Calculated properties

compound & symmetry & case & functional & remark & result & observed \\
\hline
monoclinic HfO2 & - & nearest-neighbor H_i–Zr_Hf pair, charge -1, atom: O with 3 Hf at 2.09 to 2.29 Å and 1 Zr at 2.26 Å, 2.2 Å from the defect & r2SCAN ΔSCF & such values missed their lab check & core-level O 1s binding-energy shift (relative to the same site in the perfect crystal) -0.58 eV; core-level O 1s binding-energy shift (relative to the mean over O's sites in the perfect crystal) -0.33 eV; initial-state part of the O 1s shift (relative to the same site in the perfect crystal) -0.51 eV; final-state (screening) part of the O 1s shift (relative to the same site in the perfect crystal) -0.07 eV & - \\
hydroxylated (0001) face of hexagonal-phase La2O3 in a rearranged configuration with OH, after adsorbing 5.0 molecules of HCl per square nanometer & - & removal of one surface atom as H2O(g), 1.20 nm² supercell & RPBE//r2SCAN+rVV10 & not checked against measurements; a rebuilt layer, which a real surface needn't reach; an upper bound & removal energy (at the easiest site found, with any ligands taken from the surface) 1.24 eV & - \\
gaseous Sc(OH)2⁺ & - & singlet, cation of: dihydroxoscandium & ωB97X-D3(BJ) & - & Hirshfeld charge on the Sc atom 1.29 e; Hirshfeld charge on each hydroxo ligand -0.14 e & - \\
the gas-phase dissociative ionization e⁻ + IrCp(CO)(OH2) → Ir(CO)(OH2)⁺ + Cp + 2 e⁻ & - & - & PBE0-D3(BJ)//ωB97X-D3(BJ) & not checked against measurements & thermochemical threshold energy at 0 K 10.50 eV & - \\
clean Cu(111) & - & inhibitor layer of 1,2-ethanedithiol (bound by ethanedithiol → C2H5S2* + ½ H2), surface cell area 1.48 nm² & optB88-vdW//r2SCAN+rVV10 & r2SCAN+rVV10 missed its lab check on layers' densities and losses & reaction energy per added molecule (from 4 to 4.7 per nm²) -1.43 eV; reaction energy per added molecule (from 4.7 to 5.4 per nm²) -1.04 eV; reaction energy per added molecule (from 5.4 to 6.1 per nm²) -1.43 eV; reaction energy per added molecule (from 6.1 to 6.7 per nm²) 1.03 eV & - \\
L12 Pd3Sn & - & - & r²SCAN & - & lattice constant a 4.002 Å & a = 3.968 Å (297 K, X-ray diffraction) \\
gas-phase dissociative electron attachment e⁻ + TeHMe → TeMe + H⁻ & - & - & r2SCAN-D4//ωB97X-D3(BJ) & not checked against measurements & thermochemical threshold energy at 0 K 1.96 eV & - \\
one Ag atom on free-standing monolayer 1H-MoSe2 with a vacancy of one Mo and all its six Se neighbours & - & - & r2SCAN+rVV10 & this method missed its lab check; the empty opening is metastable & binding energy (at its deepest site, against the free atom, positive if bound) 4.21 eV; energy relative to bulk Ag (at its deepest site) -1.05 eV; energy relative to an adatom on the pristine sheet (at its deepest site) -3.37 eV & - \\
Ru(0001), with a quarter layer of O in hcp hollows (2×2) & - & C atom (in CH3; bonded to 3 H, and to Ru of the surface) of reacted HfCp2Me2 (split into C11H13Hf (on O) and CH3 (on Ru)), coverage 0.99 per nm² & r2SCAN+rVV10 & other products may be lower & bond length C-H 1.09 Å; bond length C-Ru (to the surface) 2.14 Å; height above the adsorbate-free surface's top heavy atom 1.0 Å & - \\
amorphous InGaZnO_x (In/Ga/Zn molar ratio 3/1/1) & - & mean spectrum of 8 random O atoms, sample 2, generated by quenching, no defect introduced, smeared by 1 eV, energy axis anchored to the peak position measured for ZnO & r2SCAN with half a core hole & not checked against measurements; a learned potential made the glass & peak cross-section of the O K-edge absorption (1st of 2 peaks) 0.93 Mb; peak cross-section of the O K-edge absorption (2nd of 2 peaks) 0.82 Mb & - \\
CaCu5 & P6/mmm & r2SCAN structure & GGA-PBEsol & - & ballistic conductance per area (across the (0001) plane) 0.918 ×10¹⁵ S/m²; ballistic conductance per area (across the (10-10) plane) 0.664 ×10¹⁵ S/m²; ballistic conductance per area (across the (11-20) plane) 0.686 ×10¹⁵ S/m²; ballistic conductance per area (across the (10-11) plane) 0.877 ×10¹⁵ S/m² & - \\
RhF5 on the Al/Rh-terminated (110) surface of RhAl & - & - & detailed balance with unit sticking on RPBE//rev-vdW-DF2 & the same calculation in rev-vdW-DF2 missed its lab check on binding energies & log10 of the desorption rate constant in s⁻¹ (200 °C) -47.0; log10 of the desorption rate constant in s⁻¹ (300 °C) -36.0; log10 of the desorption rate constant in s⁻¹ (400 °C) -28.2 & - \\